{"compound": "ZnO", "system": "N on the O site, sublattice concentration 1/18", "experiment": "undoped ZnO (adamantine, P63mc): band gap = 3.3 eV (300 K)", "method": "GGA-PBE", "calculated widest gap in the density of states around EF [eV]": 0.566, "calculated gap between the highest occupied and lowest unoccupied levels [eV]": 0.000}
{"compound": "cubic Be2Li", "space_group": "Fd-3m", "system": "neutral antisite Li on the Be sublattice, supercell of 48 atoms, under beryllium-rich conditions", "method": "PW91", "energy of formation [eV]": 0.46}
{"compound": "YInN2", "space_group": "P4/mmm", "system": "Zr substituting for In, 1 in 8", "method": "LDA", "mean density of states in a window of roughly ±0.4 eV centred on EF [states/eV per atom]": 0.077}
{"compound": "rhombohedral MgZnO2", "space_group": "R-3m", "method": "GGA-PBEsol", "lattice parameter along the a axis [Å]": 3.007, "lattice constant c [Å]": 14.62, "density [g/cm^3]": 5.295, "average nearest-neighbour interatomic distance [Å]": 2.111, "shortest interatomic distance d_min [Å]": 2.101}
{"compound": "trigonal ScInGa2O6", "space_group": "P-3m1", "system": "neutral Ga vacancy, 30-site supercell", "method": "GGA-PBEsol", "net magnetic moment of the simulation cell (spin only) [μ_B]": 2.995, "largest single-site spin moment (m_max) [μ_B]": 0.427}
{"compound": "SiGe3", "space_group": "P-4m2", "method": "PET-OMat-S (machine-learned potential)", "average volume per atom [Å^3/atom]": 22.9}
{"compound": "Ni2GeSi", "space_group": "P21/m", "system": "(010) surface, 5.1 Å film", "method": "LDA", "remark": "doubtful: it includes the strain energy of another functional's geometry", "surface energy γ [J m-2]": 2.13}
{"compound": "rhombohedral In(11-20)", "space_group": "R-3m", "system": "thickness t = 9.0 Å", "experiment": "In (I4/mmm): mean surface energy = 0.63 J/m² (generally measured just below the melting point)", "method": "WC", "remark": "doubtful: it includes the strain energy of another functional's geometry", "surface energy γ [J m-2]": 0.45}
{"compound": "wurtzite CdSe(11-20)", "space_group": "P63mc", "system": "thickness t = 6.5 Å", "experiment": "CdSe (wurtzite, P63mc): ionisation energy = 6.62 eV (photothreshold)", "method": "BLYP+D3(BJ)", "valence band maximum below the vacuum level [eV]": 5.65}
{"compound": "SnSSe", "space_group": "P63mc", "system": "sheet, 1 layer", "method": "HSE06@PBE", "remark": "doubtful", "valence band maximum below the vacuum level [eV]": 6.77}
{"compound": "Sb2Te3", "system": "Br on the Te site (6-fold site) in a sheet, x_Br = 16.7%", "method": "PBE+D3(BJ)", "work function [eV]": 3.95}
{"compound": "orthorhombic Rb2NiTe2(0 1 0)", "space_group": "Immm", "system": "thickness t = 16.3 Å", "method": "rev-vdW-DF2", "work function [eV]": 3.63}